First-principles data

formula; space group; system; theory; computed band gap [eV]
tetragonal NbRhPtCu(100); #119; thickness t = 7.8 Å; HSE06 hybrid DFT; 0.00